Simulation summary

- tetragonal Al1 Cs2 I6 Li1 [No. 123]: MACE-MPA-0 (machine-learned potential) volume 41.9 Å³ per atom